Calculated properties

tetragonal Sc3BaGeN2 (I4/mmm, no. 139)
functional: r2SCAN
energy of formation: -1.46 eV per atom

BiAsTe3 (P21/m)
functional: r2SCAN+rVV10
volume: 33.0 Å³ per atom

rhombohedral Hf4CuGe4Se12 (R3m, no. 160)
functional: r2SCAN+D4
shear modulus: 24 GPa
Young's modulus: 58 GPa

rhombohedral VTaO3 (R3c, no. 161)
functional: r2SCAN
volume: 11.0 Å³ per atom

(110) triclinic ordered Zn2Ga0.5Al2.5Se6 surface (P1, no. 1)
functional: r2SCAN
surface energy: 0.43 J/m²

monoclinic Nb4CuSe8 (C2/m, no. 12)
functional: r2SCAN+rVV10
density: 6.63 g/cm³
energy above competing phases: 15 meV/atom
cohesive energy: 4.97 eV/atom
states at Fermi level: 0.47 per eV per atom

Mg2GaPN4 (Pmn21)
functional: r2SCAN
net moment: 0.00 μB per atom

Sc2Be3C3 (P63/mcm)
functional: r2SCAN
calculated band gap: 0.48 eV

monoclinic Mn3NiCu2O8 (Cm, no. 8)
functional: r2SCAN+U
density: 5.46 g/cm³
energy above competing phases: 47 meV/atom

trigonal Zr9CsSe12 (P31m, no. 157), spin-unpolarized
functional: r2SCAN
energy of formation: -1.44 eV per atom

rhombohedral YLuCl6 (R-3, no. 148)
functional: r2SCAN
volume: 27.7 Å³ per atom

hexagonal InGeAsS (P63mc, no. 186)
functional: HSE06
calculated band gap: 1.24 eV

(101) tetragonal Ga2Ir2La surface (P4/nmm, no. 129)
functional: r2SCAN
surface energy: 1.49 J/m²

triclinic Sn7PbSr8K8HCl38F (P1, no. 1)
functional: r2SCAN
net moment: 0.00 μB per atom

Cs3Sr2F7 (I4/mmm)
functional: HSE06
calculated band gap: 7.96 eV

rhombohedral Sn2Mg2Ca2Li2Te7 (R-3m, no. 166)
functional: HSE06
calculated least direct gap: 1.52 eV

(-111) triclinic In16PbSe7S16 surface (P1, no. 1)
functional: r2SCAN
surface energy: 0.33 J/m²

La3Bi5O8I4Cl4 (P4mm)
functional: DD-RSH-CAM with spin-orbit coupling
calculated band gap: 2.08 eV

KCu2AsSe4 (I-42m)
functional: r2SCAN+rVV10
energy of formation: -0.37 eV per atom

cubic Sr12GeAs3N4 (Im-3, no. 204)
functional: r2SCAN
volume: 26.6 Å³ per atom

orthorhombic MnSmSi2 (Cmcm, no. 63)
functional: r2SCAN
bulk modulus: 89 GPa

(100) tetragonal TaCrO4 surface (I41md, no. 109)
functional: RPBE
adsorption energy of C by RPBE: 5.75 eV

monoclinic BiK3O (C2/m, no. 12)
functional: HSE06
calculated least direct gap: 1.03 eV

trigonal Ac3LaO6 (P-3m1, no. 164)
functional: HSE06
calculated band gap: 5.09 eV